{"compound": "AgCl6Cs2Sc", "space_group": "P4/mmm, tetragonal", "method": "SevenNet-0 (machine-learned potential)", "bulk modulus K [GPa]": 20}
{"compound": "Hg6S5Te", "space_group": "P3m1, trigonal", "method": "Stillinger-Weber (force field)", "bulk modulus K [GPa]": 63}
{"compound": "AsGa3PSb", "space_group": "Imm2, orthorhombic", "method": "PET-OMat-S (machine-learned potential)", "bulk modulus K [GPa]": 57}
{"compound": "CaClNSn", "space_group": "R3m, rhombohedral", "method": "PET-MAD-S 1.6 (machine-learned potential)", "bulk modulus K [GPa]": 30}
{"compound": "BInNSb", "space_group": "P-6m2, hexagonal", "method": "PBE+D3(BJ)", "bulk modulus K [GPa]": 61}
{"compound": "L12 Ir3Nb", "method": "PBE", "bulk modulus K [GPa]": 321}
{"compound": "SrAgSCl", "space_group": "P4/nmm", "method": "SevenNet-0 (machine-learned potential)", "bulk modulus K [GPa]": 39}
{"compound": "Heusler FeRu2Sn", "method": "PET-OMat-S (machine-learned potential)", "bulk modulus K [GPa]": 199}
{"compound": "Co2NiS2Sn2", "space_group": "C2/m, monoclinic", "method": "MACE-MPA-0 (machine-learned potential)", "bulk modulus K [GPa]": 98}
{"compound": "CsSb2", "space_group": "Fd-3m, cubic", "method": "PET-OMAD-S (machine-learned potential)", "bulk modulus K [GPa]": 37}
{"compound": "L12 AlZr3", "method": "EAM (force field)", "bulk modulus K [GPa]": 85}
{"compound": "Na3PS4", "space_group": "I-43m", "method": "LDA", "bulk modulus K [GPa]": 33}
{"compound": "TlInSe2", "space_group": "I4/mcm", "method": "LDA", "bulk modulus K [GPa]": 36}
{"compound": "Cd2HfO4", "space_group": "Pbam, orthorhombic", "method": "SevenNet-l3i5 (machine-learned potential)", "bulk modulus K [GPa]": 110}
{"compound": "AuCl", "space_group": "P42/ncm", "method": "LDA", "bulk modulus K [GPa]": 24}
{"compound": "CuO6Pb2Zn", "space_group": "R3, rhombohedral", "method": "MACE-MPA-0 (machine-learned potential)", "bulk modulus K [GPa]": 123}